Within HISS, F_i in a melt-quenched a-InGaZnO4 model, dT/dt = -3 K/ps during the quench (at a site where it rests at charge -1 as a fluoride ion, with F bonded to Zn at 1.96 Å, Zn at 2.02 Å, Ga at 2.28 Å, Fermi level at the conduction band minimum, against ½F2) (remark: a learned potential made the glass; not checked against measurements; one site in one model; includes a lasting rearrangement of the glass) is found to have a defect formation energy, q = -1 of -3.19 eV.
CH3N(CH2)CHCHN(CH3)CH3 on Ni-terminated δ-Ni2Si(100), indexed with b < a < c was studied in optB88-vdW//rev-vdW-DF2 (remark: the same calculation in rev-vdW-DF2 missed its lab check), where its formation energy taking CH4(g), NH3(g) and H2(g) as reference states equals 4.72 eV.
CH3C(C)CC(CH)CH2 adsorbed on the Ru(10-15) surface was studied in RPBE//rev-vdW-DF2 (remark: the same calculation in rev-vdW-DF2 missed its lab check), where its formation energy relative to CH4(g) and H2(g) equals 8.42 eV.
Al(acac)I adsorbed on Al/Rh-terminated RhAl(110) (acac: acetylacetonate) was studied in r2SCAN+rVV10//rev-vdW-DF2 (remark: the same calculation in rev-vdW-DF2 missed its lab check; a pose with a barely broken bond is lower; some starts fell apart, so it may be short-lived), where its formation energy (reference states: Al(s), CH4(g), H2O(g), HI(g), H2(g)) equals 0.62 eV.
Within DD-PBE0, interstitial F in amorphous In-Ga oxide (In:Ga = 2:1) (mean over sites, Fermi level at the conduction band minimum, against ½F2) (remark: a learned potential made the glass; not checked against measurements) is found to have a defect formation energy, q = -1 of -3.13 eV.
Within r2SCAN+rVV10//rev-vdW-DF2, P(CH3)2 adsorbed on the Cu(111) surface (remark: the same calculation in rev-vdW-DF2 missed its lab check) is found to have a formation energy taking CH4(g), PH3(g) and H2(g) as reference states of -0.29 eV.
Within RPBE//rev-vdW-DF2, the Co(PF3)4/CoSi(100) adsorption system (Co/Si-terminated, precovered with 12.8 Si atoms nm⁻²) (1.56 nm² cell) (remark: the same calculation in rev-vdW-DF2 missed its lab check on clean surfaces) is found to have an E_form using solid Co and HF, PH3 and H2 gases as references of -5.44 eV.
a single F-for-O substitution in an amorphous oxide with cation composition In:Ga:Zn = 3:1:1 (at an O site originally bonded to Zn at 1.91 Å, In at 2.02 Å, In at 2.03 Å, Fermi level at the conduction band minimum, against ½F2 and ½O2) was studied in HSE06 (relaxed in HSE06) (remark: a learned potential made the glass; not checked against measurements; one site in one model), where its defect formation energy, q = +1 equals -1.07 eV.
Within RPBE//rev-vdW-DF2, SiHI adsorbed on Si-terminated PtSi(011) (axes b < a < c) (remark: the same calculation in rev-vdW-DF2 missed its lab check) is found to have a formation energy taking SiH4(g), HI(g) and H2(g) as reference states of -0.80 eV.
CHOH adsorbed on Ir(111) precovered with 11.6 F per nm² (1.03 nm² cell) was studied in RPBE//rev-vdW-DF2 (remark: the same calculation in rev-vdW-DF2 missed its lab check on clean surfaces), where its formation energy taking CH4(g), H2O(g) and H2(g) as reference states equals 0.91 eV and its adsorption energy difference from the bare surface (positive if weaker) equals -0.64 eV.
Within optB88-vdW//rev-vdW-DF2, PF2 adsorbed on the Rh(211) surface (remark: the same calculation in rev-vdW-DF2 missed its lab check) is found to have a formation energy taking HF(g), PH3(g) and H2(g) as reference states of -3.02 eV.
Within r2SCAN+rVV10//rev-vdW-DF2, the Ta(NH)I2 adsorbate on an ε-TaN(10-11) slab with N termination (remark: the same calculation in rev-vdW-DF2 missed its lab check) is found to have an E_form using solid Ta and HI, NH3 and H2 gases as references of -6.31 eV.
Within r2SCAN+rVV10//rev-vdW-DF2, BNB adsorbed on the Mo(110) surface (remark: the same calculation in rev-vdW-DF2 missed its lab check) is found to have a formation energy taking BH3(g), NH3(g) and H2(g) as reference states of -3.54 eV.
Within HSE06, F interstitial in amorphous In-Zn-O (In:Zn = 1:5) (at a site where it rests at charge -1 as a fluoride ion, with F bonded to Zn at 1.94 Å, In at 2.31 Å, Fermi level at the conduction band minimum, against ½F2) (remark: a learned potential made the glass; not checked against measurements; one site in one model) is found to have a defect formation energy, q = -1 of -3.34 eV.
the SiH2CH3 adsorbate on (021)-oriented C49 TiSi2 terminated by its Si plane (lattice constants a < c < b) was studied in optB88-vdW//rev-vdW-DF2 (remark: the same calculation in rev-vdW-DF2 missed its lab check), where its formation energy taking CH4(g), SiH4(g) and H2(g) as reference states equals -0.78 eV.
Within HISS, a peroxide defect formed by hole self-trapping (charge state +2) in amorphous In-Ga-Zn-O (In:Ga:Zn = 3:1:2) (on atoms within a few Å of an O site at the top of the valence band, originally bonded to Zn at 1.86 Å, Zn at 1.92 Å, Zn at 1.96 Å, Fermi level at the conduction band minimum, against the perfect film) (remark: a learned potential made the glass; not checked against measurements, and a related check on crystals missed; one site in one model) is found to have a defect formation energy, q = +2 of 3.30 eV.